{"compound": "Fe4N3", "space_group": "P-43m", "method": "DFT-r2SCAN", "net magnetic moment μ [μ_B/atom]": 0.00}
{"compound": "U₂Pd₂In", "space_group": "P4/mbm", "method": "DFT-r2SCAN", "net magnetic moment μ [μ_B/atom]": 0.00}
{"compound": "Lu2ThS4", "space_group": "Cmmm", "method": "DFT-r2SCAN", "net magnetic moment μ [μ_B/atom]": 0.00}
{"compound": "Hg₂GeSe₄", "space_group": "I4̄2m", "method": "HSEsol", "net magnetic moment μ [μ_B/atom]": 0.00}
{"compound": "ordered Sr₀.₅Ca₀.₅F₂", "space_group": "P4/mmm", "method": "DFT-r2SCAN", "net magnetic moment μ [μ_B/atom]": 0.00}
{"compound": "NaScBr₄", "space_group": "C2/c", "method": "DFT-r2SCAN", "net magnetic moment μ [μ_B/atom]": 0.00}
{"compound": "Na₆MgF₈", "space_group": "Fm3̄m", "method": "DFT-r2SCAN", "net magnetic moment μ [μ_B/atom]": 0.00}
{"compound": "TiWO₄", "space_group": "I4₁md", "method": "DFT-r2SCAN", "net magnetic moment μ [μ_B/atom]": 0.00}